{"compound": "AlCu₂Ti", "space_group": "Fm-3m", "system": "Re substituting for Ti, 1/8 substitution", "method": "DFT (LDA)", "remark": "doubtful: it includes the strain energy of another functional's geometry", "substitution energy [eV]": 2.75}
{"compound": "Zr2WTi2C5", "space_group": "R3m", "system": "B substituting for C (next to 3 Ti and 3 W), 1 in 20", "method": "SOGGA", "substitution energy [eV]": -0.16}
{"compound": "SnPd₅Si", "space_group": "P4/mmm", "system": "Al substituting for Si, 1/4 substitution", "method": "DFT (r2SCAN)", "substitution energy [eV]": 0.25}
{"compound": "δ-Al₃Pd₂", "system": "vanadium substituting for Al (6-fold site), 1/18 substitution", "method": "hybrid DFT (HSE06)", "substitution energy [eV]": 1.58}
{"compound": "SnCdCu₂Se₂Te₂", "space_group": "Fmm2", "system": "As substituting for Te, 1/8 substitution", "method": "DFT (PBEsol)", "substitution energy [eV]": 0.57}
{"compound": "reidite (ZrSiO4)", "space_group": "I41/a", "system": "Se substituting for Si, 1 in 4", "method": "DFT (LDA)", "remark": "doubtful: it includes the strain energy of another functional's geometry", "substitution energy [eV]": 7.90}
{"compound": "Sr2GeO4", "space_group": "P21/c", "system": "Ga substituting for Ge, 1 in 4", "method": "hybrid DFT (HSE06)", "substitution energy [eV]": 2.20}
{"compound": "ScFe6Sn6", "space_group": "P6/mmm", "system": "Zn substituting for Sn (site 3 of 3), 1 in 18", "method": "SevenNet-l3i5 (machine-learned potential)", "substitution energy [eV]": 0.28}